Calculated properties

mBEEF run on CaPb2SnTe2S2 in P2/m (remark: doubtful: the cell and its end members may not have kept one structure) finished: E_mix (ref. CaPb2SnTe4 and CaPb2SnS4, both P2/m) = 65.37 meV/atom